| formula | space group | system | theory | remark | result |
|---|---|---|---|---|---|
| monoclinic Sr5Ge2N6 | C2/c | carbon-on-nitrogen substitution, site 8f at 0.22 0.07 0.44, in equilibrium with the phases into which the crystal would decompose | r²SCAN with HSE06 band edges | - | defect formation energy at mid-gap 3.88 eV |
| monoclinic K5Y2Si4O13F | P21/m | chlorine-on-oxygen substitution, site 2e at 0.72 0.25 0.49 | r²SCAN with HSE06 band edges | - | ZPL energy for hole capture by the -1 charge state 4.36 eV; dFC (hole capture, initial charge state -1) 1.80 eV; average vibrational quantum for hole capture by a center of charge -1 62 meV; Huang–Rhys factor S (lower bound, hole capture, q = -1) 28.9; crossing-point barrier for nonradiative multiphonon hole capture by the center in charge state -1 0.91 eV; luminescence band maximum for radiative capture of a hole by the defect with charge -1 2.56 eV |
| pyrite-type magnesium ditelluride | - | (110)-oriented surface, terminated by Te over Mg2Te2, from the bulk band edges | r²SCAN+rVV10 | - | electron affinity (EA) 3.99 eV |
| trigonal diiron silicide (Fe2Si) | P-3m1 | neutral silicon monovacancy, Si-rich | r2SCAN meta-GGA | ends as Fe on Si's site beside a vacancy of Fe | defect formation energy (no ionic relaxation) 3.25 eV; change in total magnetic moment 3.7 μ_B |